Simulation summary

[r2SCAN+rVV10] initially bare Ag(111), after adsorbing 27.8 F per nm², 0.86 nm² cell (remark: a rebuilt layer, which a real surface needn't reach; from a provisional projection): mean F-Ag ICOHP (added F bonded to 5 Ag, with at least one of those over 0.6 Å above it) = -0.60 eV, mean F-Ag bond order ICOBI (added F bonded to 5 Ag, with at least one of those over 0.6 Å above it) = 0.08